First-principles data

At the DFT-r2SCAN level, Co3Pt (I4/mmm) shows a volume of 12.1 Å³/atom.